Crystal & Space group & System & Functional & Result & experimental value \\
\hline
Pt$_{5}$Ni$_{3}$Si$_{4}$ & C2, monoclinic & - & LDA & density of states within about 0.4 eV of the Fermi energy 0.388 states/eV per atom & - \\
Pb2CuFeO3S & P4/nmm & - & r²SCAN & density of states within about 0.4 eV of the Fermi energy 0.322 states/eV per atom; spin polarization P close to the Fermi level -56.08 %; maximum local spin moment 3.886 μ_B & - \\
PtPdV & Fmm2, orthorhombic & - & PBEsol & density of states within about 0.4 eV of the Fermi energy 0.758 states/eV per atom; energy relative to the Pmmm ordering -5.353 meV per atom & - \\
Ni$_{8}$Pt$_{2}$Co & C2/m, monoclinic & +1% (010) biaxial strain & HISS & density of states within about 0.4 eV of the Fermi energy 0.262 states/eV per atom; spin polarization P close to the Fermi level -20.08 %; maximum local spin moment 2.033 μ_B & - \\
Ti4CoNi3 & Fmm2 & on the lattice of Mn4CoNi3 & PBEsol & density of states within about 0.4 eV of the Fermi energy 0.856 states/eV per atom & - \\
Sc2Nb2O7 & Fd-3m & - & r²SCAN & density of states within about 0.4 eV of the Fermi energy 0.288 states/eV per atom & - \\
In$_{2}$Rh$_{8}$TiHf$_{5}$ & P2/m, monoclinic & - & r²SCAN & density of states within about 0.4 eV of the Fermi energy 0.662 states/eV per atom & - \\
Mo$_{3}$Nb$_{2}$Se$_{10}$ & Cm, monoclinic & -3.6% (001) biaxial strain & OFR2 & density of states within about 0.4 eV of the Fermi energy 0.304 states/eV per atom & - \\
SnCd$_{2}$S$_{3}$ & C2/m, monoclinic & chemically ordered, Immm & r2SCAN+SOC & density of states within about 0.4 eV of the Fermi energy 0.095 states/eV per atom & - \\
Bi$_{2}$CuS$_{4}$ & C2/m, monoclinic & - & PBEsol & density of states within about 0.4 eV of the Fermi energy 0.458 states/eV per atom & - \\
ZrNbTi2V2Ru2 & P-4m2 & - & HSE06 & density of states within about 0.4 eV of the Fermi energy 0.428 states/eV per atom; maximum local spin moment 2.417 μ_B & - \\
Fe$_{3}$LaSr$_{2}$O$_{9}$ & P$\bar{3}$m1, trigonal & - & mBEEF & density of states within about 0.4 eV of the Fermi energy 0.229 states/eV per atom; spin polarization P close to the Fermi level -13.29 %; maximum local spin moment 3.498 μ_B & Fe3LaSr2O9 (phase not stated): ordered moment 2.8 μB (for Fe, Fe5+ site, charge-ordered state, approximate, neutron diffraction) \\
Al$_{8}$Pt$_{3}$AgRu$_{4}$ & I4/mmm, tetragonal & - & r2SCAN-L & density of states within about 0.4 eV of the Fermi energy 0.309 states/eV per atom & - \\
GaIn$_{2}$Sb$_{3}$ & C2/m, monoclinic & chemically ordered, Immm & HSE12s & density of states within about 0.4 eV of the Fermi energy 0.514 states/eV per atom & - \\
TiAu4Zn3 & Cmmm & - & LDA & density of states within about 0.4 eV of the Fermi energy 0.487 states/eV per atom & - \\
IrUSi$_{2}$ & Immm, orthorhombic & - & r²SCAN & density of states within about 0.4 eV of the Fermi energy 0.685 states/eV per atom; spin polarization P close to the Fermi level 46.87 %; maximum local spin moment 2.231 μ_B & - \\
SnCu$_{2}$SiH$_{12}$ & P$\bar{1}$, triclinic & - & LDA+U & density of states within about 0.4 eV of the Fermi energy 0.116 states/eV per atom & - \\
Mg$_{4}$CaSr$_{5}$Ba$_{6}$ & C2/m, monoclinic & +2% (010) biaxial strain & r²SCAN & density of states within about 0.4 eV of the Fermi energy 1.207 states/eV per atom; mean in-plane stress σ$_{∥}$ (positive = tensile) 0.338 GPa & - \\
Ni$_{10}$Pd$_{4}$CoFe & C2/m, monoclinic & uniaxially strained by -0.5% along [010] & HSE06 & density of states within about 0.4 eV of the Fermi energy 0.344 states/eV per atom; spin polarization P close to the Fermi level -41.10 %; maximum local spin moment 3.304 μ_B & - \\
In5AuAlN7 & R3m & - & r²SCAN & density of states within about 0.4 eV of the Fermi energy 0.203 states/eV per atom & - \\
Y$_{5}$Se$_{7}$ & C2/m, monoclinic & - & HSE06 & density of states within about 0.4 eV of the Fermi energy 0.154 states/eV per atom & - \\
AgAuLa$_{2}$Mg$_{4}$ & Amm2, orthorhombic & +1.2% (010) biaxial strain & r²SCAN & density of states within about 0.4 eV of the Fermi energy 0.620 states/eV per atom; total energy per atom referenced to zero strain 1.215 meV per atom; mean in-plane stress σ$_{∥}$ (positive = tensile) 0.593 GPa & - \\
Sn$_{3}$Ag$_{8}$ & C2/m, monoclinic & - & r²SCAN & density of states within about 0.4 eV of the Fermi energy 0.293 states/eV per atom; Voigt–Reuss–Hill shear modulus 16.87 GPa; Young's modulus E in the Hill approximation 47.46 GPa; VRH Poisson's ratio 0.407; polycrystalline P-wave velocity 3.344 km s⁻¹; shear sound speed (polycrystalline) 1.324 km s⁻¹ & - \\
Ga5AlN3Sb3 & Cm & - & optPBE-vdW & density of states within about 0.4 eV of the Fermi energy 0.216 states/eV per atom & - \\